DFT results

[DFT-HSE06] VBa2S4 (space group Pnma): calculated band gap = 1.32 eV
[DFT-HSE06] TiZnN2 (space group P3m1): calculated band gap = 2.15 eV
[r²SCANh] La8RhTi7Nb7MoO48 (space group P1): net magnetic moment = 0.00 μB per atom
[r²SCAN+rVV10] ThCeO4 (space group R-3m): bulk modulus = 199 GPa
[DFT-HSE06] Ga4BaK2Si8Te24 (space group P222): calculated band gap = 0.86 eV
[r²SCAN+rVV10] ordered Hg0.25Zn0.75Te (space group P3m1): net magnetic moment = 0.00 μB per atom
[r²SCAN+rVV10] ordered In0.5Al0.5N (space group Pna21): shear modulus = 89 GPa, Young's modulus = 228 GPa
[DFT-r2SCAN] UCaO4 (space group Cmmm): shear modulus = 48 GPa, Young's modulus = 126 GPa